{"formula": "Al5As4P", "sg": "I-4", "xc": "PBEsol0", "calculated energy band gap [eV]": 2.76}
{"formula": "V2Pt2S3Se5", "sg": "P1", "case": "Cr-for-vanadium substitution (next to 3 S and 3 Se), substitution level 1/4", "xc": "PBEsol+DMFT", "maximum long-time d-shell magnetic moment in the paramagnetic phase [μB]": 3.071, "max. instantaneous d moment [μB]": 3.308}
{"formula": "stannite Cu2CdSiTe4", "case": "Hf-for-Cd substitution, substitution level 1/4", "xc": "hybrid DFT (HSE06)", "remark": "doubtful", "net μ_spin per cell [μB]": 0.000}
{"formula": "GaSF", "sg": "R3m", "case": "sheet, 2-layer-thick film", "xc": "r2SCAN+D3(BJ)", "remark": "doubtful", "conduction band minimum below the vacuum level [eV]": 3.25}